Calculated properties

r2SCAN+rVV10 gives a Te substitutional on Se (Te_Se) in 2H-molybdenum diselenide a Bader charge of the Te atom in charge state 0 of -0.18 e.
r2SCAN+rVV10 gives a Te substitutional on S (Te_S) in galena (lead sulfide) a Bader charge of the Te atom in charge state 0 of -0.76 e.
r2SCAN gives a Te substitutional on Se (Te_Se) in ordered Mg0.25Zn0.75Se in P-43m, cubic (an ordered alloy) a Bader charge of the Te atom in charge state 0 of -0.85 e.